Calculated properties

rev-vdW-DF2//r²SCAN+rVV10 gives the ligand transfer Cl* + Htfac → tfac* + HCl (tfac = trifluoroacetylacetonate), which hands tfac to a top Cu atom (originally bonded to 3 Cl) on CuCl(110) (1.60 nm² cell) (remark: r2SCAN+rVV10 missed its lab check on barriers; no saddle was found; the whole slab distorted, so it may not be the real surface) an intrinsic activation energy (relative to the adsorbed reactant) of 1.89 eV.
HSE06-D3(BJ)//r²SCAN+rVV10 gives the reaction CH3* + H* → CH4(g) (recombinative desorption) at two bonded surface atoms (In-CH3 and As-H) on otherwise clean InAs(110) surface (1.57 nm² cell) (remark: r2SCAN+rVV10 missed its lab check on barriers) a forward activation energy of 1.60 eV and an activation energy of the reverse reaction starting from the adsorbed products of 2.21 eV.
rev-vdW-DF2//r²SCAN+rVV10 predicts that the reaction GeH4(g) → GeH3* + H* (dissociative adsorption; GeH3 goes to the N atom and H to the Ga atom) at two top atoms that face each other across a trough (bare Ga and bare N) on GaN(10-10) surface without adsorbates (1.32 nm² cell) (remark: r2SCAN+rVV10 missed its lab check on barriers) has an activation barrier from the adsorbed state of 0.31 eV, a transition-state energy relative to the separated reactants of -0.11 eV and an Ea,rev of 1.06 eV.
HSE06-D3(BJ)//r²SCAN+rVV10 with a ωB97M-V cluster correction predicts that the etch step (*Ge)(*GeF)GeF2 + HF(g) → (*GeF)GeF3 + *GeH (HF breaking the Ge-Ge back bond; once the site has reacted with 1 F2) on F-Ge(110) surface with each top Ge atom singly terminated (1.36 nm² cell) (remark: r2SCAN+rVV10 missed its lab check on barriers) has an energy barrier from the adsorbed reactants to the transition state of 1.35 eV, a transition-state energy relative to the separated reactants of 0.97 eV and an Ea,rev of 1.35 eV.
RPBE//r²SCAN+rVV10 gives the reaction O-P(NMe2)2* + H2O → O-P(NMe2)(OH)* + HNMe2 (co-reactant's ligand exchange; following O-H* + P(NMe2)3 → O-P(NMe2)2* + HNMe2; the grafted P is bonded to one O of the surface) on α-cristobalite SiO2(101) with 4.9 single silanols per nm² (1.63 nm² cell) (remark: r2SCAN+rVV10 missed its lab check on barriers; a higher saddle may lie on the way; a lower path may exist) an Ea (from the adsorbed state) of 1.40 eV, a transition-state energy relative to the separated reactants of 1.01 eV and an Ea,rev (from adsorbed products) of 1.90 eV.
r²SCAN+rVV10 gives the ligand transfer F* + Hacac → acac* + HF, which hands acac to the added Ga atom (originally bonded to 6 F) on GaF3(01-12) plus one GaF3 unit (2.01 nm² cell) (remark: this method missed its lab check on barriers; a bond has opened before the start, over an unknown barrier; a higher saddle may lie on the way; the barrier may be largely the molecule's release from another site) an intrinsic activation energy (relative to the adsorbed reactant) of 1.55 eV, a transition-state energy relative to the separated reactants of -0.70 eV and an Ea,rev (from the adsorbed products) of 0.24 eV.
r²SCAN+rVV10 gives the reaction GaCl3(g) → GaCl2* + Cl* (dissociative adsorption; GaCl2 goes to the As atom and Cl to the Ga atom) at two bonded surface atoms (bare Ga and bare As) on bare A face of GaAs(111) reconstructed with 2×2 periodicity (1.66 nm² cell) (remark: this method missed its lab check on barriers) an activation barrier from the adsorbed state of 0.12 eV and a transition-state energy relative to the separated reactants of -1.70 eV.
HSE06-D3(BJ)//r²SCAN+rVV10 predicts that the reaction N-H* + Ni(iPr-amd)2 → N-Ni(iPr-amd)* + HiPr-amd (first ligand exchange; iPr-amd = N,N'-diisopropylacetamidinato) on β-Si3N4(0001) substrate with reactive-site densities of 6.0 NH2/nm² and 6.0 NH/nm² (1.50 nm² cell) (remark: r2SCAN+rVV10 missed its lab check on barriers; a higher saddle may lie on the way; a spin crossing wasn't calculated) has an activation barrier from the adsorbed state of 0.55 eV, a transition-state energy relative to the separated reactants of -0.41 eV and an activation energy of the reverse reaction starting from the adsorbed products of 0.13 eV.